DFT results

crystal	symmetry	system	theory	remark	result
bare monoclinic ZrO2(-111)	-	surface Zr atom (bonded to 6 O, and to Cl of the adsorbate; 1.3 Å below the adsorbate-free surface's top heavy atom; one of 3 alike) beside reacted SOCl2 (split into ClOS (on O and Zr) and Cl (on Zr)), coverage 0.75 per nm²	r2SCAN ΔSCF on r2SCAN+rVV10 geometries	its lab check passed, but had no case like this; other products may be lower; less sure for a transition metal in a compound	core-level Zr 3d5/2 binding-energy shift (relative to the substrate's own line) 0.07 eV; initial-state part of the Zr 3d5/2 shift (relative to the substrate's own line) 0.06 eV; final-state (screening) part of the Zr 3d5/2 shift (relative to the substrate's own line) 0.01 eV
ceria (CeO2)	Fm-3m	Ru replacing Ce, μ_i = μ_i(pure element) for every species	HSE06	not converged with the cell's size; a hybrid suits this metal reservoir poorly; not checked against measurements	formation energy with Fermi level at valence band top (charge -3) 19.25 eV